Simulation summary

MnHg2 (P6/mmm) / GGA-PBE / maximum local magnetic moment 4.10 Bohr magnetons / saturation magnetization 0.00 T / absolute spin polarisation at the Fermi level 0.0 % / min(E_non-FM) − EFM -39 meV per magnetic atom
YCo3Zn2 (No. 191) / GGA-PBE / maximum local magnetic moment 1.34 Bohr magnetons / saturation magnetization 0.45 T / absolute spin polarisation at the Fermi level 42 % / min(E_non-FM) − EFM 10 meV per magnetic atom
Ni2O3 (No. 167) / GGA-PBE / maximum local magnetic moment 0.66 Bohr magnetons / saturation magnetization 0.00 T / absolute spin polarisation at the Fermi level 0.0 % / min(E_non-FM) − EFM -24 meV per magnetic atom
NaCu2SiO4 (I-42m) / r2SCAN meta-GGA / maximum local magnetic moment 0.37 Bohr magnetons / saturation magnetization 0.14 T / absolute spin polarisation at the Fermi level 100 % / min(E_non-FM) − EFM 8 meV per magnetic atom
TiCoSi (No. 189) / r2SCAN meta-GGA / maximum local magnetic moment 0.92 Bohr magnetons / saturation magnetization 0.00 T / absolute spin polarisation at the Fermi level 0.0 % / min(E_non-FM) − EFM -30 meV per magnetic atom
CoSbSe (P2/m) / r2SCAN meta-GGA (remark: the magnetic order is undecided) / maximum local magnetic moment 0.29 Bohr magnetons / saturation magnetization 0.04 T / absolute spin polarisation at the Fermi level 14 % / min(E_non-FM) − EFM 4 meV per magnetic atom
KCr3SeS4 (No. 12) / r2SCAN meta-GGA / maximum local magnetic moment 2.80 Bohr magnetons / saturation magnetization 0.39 T / min(E_non-FM) − EFM -34 meV per magnetic atom
Li2GaVO4 (No. 119) / r2SCAN meta-GGA / maximum local magnetic moment 1.54 Bohr magnetons / saturation magnetization 0.33 T / absolute spin polarisation at the Fermi level 100 % / min(E_non-FM) − EFM 5.1 meV per magnetic atom
SrCo2As2 (No. 139) / r2SCAN meta-GGA / maximum local magnetic moment 1.08 Bohr magnetons / saturation magnetization 0.00 T / absolute spin polarisation at the Fermi level 0.0 % / min(E_non-FM) − EFM -3 meV per magnetic atom
NaCoF3 (No. 14) / r2SCAN+U / maximum local magnetic moment 2.64 Bohr magnetons / saturation magnetization 0.00 T / min(E_non-FM) − EFM -31 meV per magnetic atom; vs lab value: NaCoF3 (Pnma): ordered moment 3.4 μB (for Co, 4.2 K)
CsLaOs2O7 (No. 123) / r2SCAN meta-GGA / maximum local magnetic moment 0.97 Bohr magnetons / saturation magnetization 0.00 T / min(E_non-FM) − EFM -79 meV per magnetic atom
LiPdF4 (No. 109) / r2SCAN meta-GGA / maximum local magnetic moment 0.56 Bohr magnetons / saturation magnetization 0.00 T / min(E_non-FM) − EFM -8 meV per magnetic atom